Simulation summary

* SrCrO₄ (strontium chromate) (Cmcm, no. 63): r2SCAN shifted to the HSE06 gap absorption threshold for vertical transitions at α = 1 μm⁻¹ 4.06 eV, calculated blueshift of the absorption onset from the bandgap 0.16 eV, absorption threshold for vertical transitions at α = 10 μm⁻¹ 4.30 eV, optical absorption coefficient for vertical transitions at a wavelength of 589 nm 0.00 per μm, ideal solar cell efficiency η (thickness L = 0.5 μm, direct absorption) 0.0 %
* TiNb₂Zn intermetallic (P4mm, no. 99): r2SCAN meta-GGA minimum Nb–Nb interatomic distance 2.78 Å, minimum Ti–Zn interatomic distance 2.78 Å